Calculated properties

ordered Al0.5In1.5S3 (Cm)
functional: WC
electron band mass: 0.30 m₀

ordered CdS0.5Se0.25Te0.25 (I-4)
functional: DFT (LDA)
electron band mass: 0.06 m₀

Ag2PtF6 (R-3)
functional: SG4
electron band mass: 0.55 m₀

Rb2LiIrO6 (Fm-3m)
functional: MS0
electron band mass: 0.98 m₀

Zn2SiO4 (I-42m)
functional: DFT-r2SCAN
electron band mass: 0.37 m₀

Na2YAgI6 (R3)
functional: DFT-r2SCAN
electron band mass: 1.36 m₀

YAgSSe (Cmm2)
functional: DFT-HSE06
electron band mass: 0.36 m₀

K2BaCd2O4 (C2/m)
functional: DFT-PBEsol
electron band mass: 0.44 m₀